an isolated pair of neutral La and Re atoms, lowest electronic state found, the interaction energy over the bare nuclei's repulsion
functional: scalar-relativistic r²SCAN
remark: not checked against measurements
φ(r = 0.4 Å): 0.0575
φ(r = 0.45 Å): 0.0449
φ(r = 0.5 Å): 0.0358
φ(r = 0.6 Å): 0.0236
φ(r = 0.7 Å): 0.0157
φ(r = 0.8 Å): 0.0106